Task: estimate the a photovoltaic cell's simulation (drift-diffusion, with HSE06's gap and AMSET on r2SCAN's bands) result for tetragonal ordered CdTe<sub>0.875</sub>S<sub>0.125</sub> (P-42m) (light: sun, lifetime: 1, gap: HSE06, bands: semilocal).
Answer: photovoltaic efficiency η in sunlight 17.5 %, open-circuit voltage (V<sub>OC</sub>) in sunlight 0.68 V, I<sub>sc</sub> per watt of incident sunlight 335 mA/W and FF (solar illumination) 76 %